DFT results

MnFe2Cd (space group P4/mmm) by DFT-PBEsol (remark: without LO-TO splitting) => top zone-centre optical mode 272 1/cm
Cr3RuAl4 (space group P4/mmm) by mBEEF => reflectance R at λ = 589 nm 46.58 %, n(589 nm) 3.521, extinction coefficient at 589 nm 2.434, n(193 nm) 2.360, extinction coefficient at 193 nm 1.942
Hf3Ta2WN6 (space group P3m1), uniaxially strained by +1.5% along [11-20] by DFT-PBEsol => calculated bandgap 0.00 eV
CdZn5S4Te2 (space group R3) by DFT-r2SCAN (remark: without LO-TO splitting) => top zone-centre optical mode 314 1/cm
Mg2CdSn3O6 (space group Cm), +6.75% [100]/[010] shear strain by HSE06+D3 => calculated min. direct gap 2.649 eV, directionally averaged hole effective mass (harmonic mean) 0.866 mₑ, ΔE vs. the undeformed cell 2.270 meV per atom, stress in shear 0.670 GPa
HfRe2S3Se2Te (space group Cm), -0.8% equibiaxial strain in (001) by rev-vdW-DF2 => directionally averaged hole effective mass (harmonic mean) 1.580 mₑ, ΔE vs. the undeformed cell 1.641 meV per atom, direction-averaged in-plane stress σip (positive for tension) -1.557 GPa
TiFeGa (space group I4mm) by DFT-PBEsol => min. optical phonon freq. at Γ (imag. as negative) 186.2 1/cm
1T-HfSe2 by optPBE-vdW => bulk modulus B0 30 GPa
MgCd3Zn2O6 (space group Cm) by optB88-vdW => directionally averaged hole effective mass (harmonic mean) 0.341 mₑ
Hg3TeSe2 (space group Cmc2_1) by PBEsol+D3 => calculated bandgap 0.00 eV
Ti4PtNiAl6 (space group Imm2) by MACE-MPA-0 (machine-learned potential) (remark: without LO-TO splitting) => top zone-centre optical mode 343 1/cm
Fe5Co2 (space group C2/m), uniaxially strained by +3% along [010] by DFT-PBEsol => volume 11.1 Å3/atom
Sc2CuGe3 (space group P-6m2) by DFT-r2SCAN => density of states N(E) averaged over approximately EF ± 0.2 eV 0.405 states/eV per atom
delafossite PdCoO2 (space group R-3m), +4.5% [1-100]/[0001] shear strain by PET-OMAD-S (machine-learned potential) => ΔE vs. the undeformed cell 3.554 meV per atom, stress in shear 2.663 GPa
SnPtS4 (space group Imma) by SG4 => formation enthalpy -0.42 eV per atom
Sn5Ge10Pb (space group P3m1), -2% equibiaxial strain in (0001) by PET-OMat-S (machine-learned potential) => volume 28.1 Å3/atom